Calculated properties

Compound & Symmetry & System & Functional & Bader partial charge q on one oxygen atom lying 3.2 Å from the defect center [e] & Mean QTAIM charge q(O) of 2 atoms 3.3 Å from the centre of the defect [e] & Bader partial charge q on one oxygen atom lying 3.5 Å from the defect center [e] & Bader partial charge q on one silicon atom lying 3.8 Å from the defect center [e] & Bader partial charge q on one oxygen atom lying 3.9 Å from the defect center [e] & Bader partial charge q on one silicon atom lying 4.0 Å from the defect center [e] \\
\hline
alpha-quartz SiO2 & P3221 & vacancy of O next to a vacancy of Si, charge -2 & r2SCAN & -1.62 & -1.62 & -1.55 & 3.18 & -1.59 & 3.24 \\